indium gallium zinc oxide in P2/m, No. 10, vacancy–tungsten defect pair (v_In–W_In), defect of net charge 0 at the In position 2.15–2.21 Å from 6 O atoms and the In position 2.17–2.23 Å from 6 O atoms, row-wise Ga/Zn order / r²SCAN / Bader charge of one O atom 3.6 Å from the defect center: -1.29 e / avg. Bader charge (2 O sites, 3.8 Å from defect center): -1.27 e / Bader charge of one In atom 4.2 Å from the defect center: 1.95 e / Bader charge of one In atom 4.3 Å from the defect center: 1.94 e / Bader charge of one In atom 4.8 Å from the defect center: 1.94 e
diamond cubic Si in Fd-3m, Ti migration by the interstitial mechanism, path: the lowest for long-range travel, charge +1 / r²SCAN / migration barrier Em: 1.94 eV
gas-phase atomization of WBr to W + Br / ωB97M-V//ωB97X-D3(BJ) (remark: not checked against measurements; a ground state's spin is unsure) / 0 K bond dissociation energy: 3.59 eV
bare copper(111), reaction [C4H9S]* + AlMe3 → Me* + [C4H9S]AlMe2 (AlMe3 = trimethylaluminium) at a full inhibitor layer of butanethiol (bound by BuSH → C4H9S* + ½ H2; 6.1 per nm²), less one molecule per cell,, surface cell area 1.48 nm², p = 10 Pa / transition-state theory on optB88-vdW//r2SCAN+rVV10 (remark: not checked against measurements; with estimated vibrations) / log10 of the rate constant from the adsorbed state in s⁻¹ at 250 °C: 0.2